InGaO3 in R-3 (+1.6% biaxial strain in the (0001) plane) was studied in GLLB-SC, where its electron effective mass m* equals 0.24 mₑ.

In experiments on CdS (P63mc), the bulk modulus is 62.7 GPa (wurtzite). greenockite (cadmium sulfide) was studied in MACE-MPA-0+D3(BJ) (machine-learned potential), where its K_0 equals 56 GPa.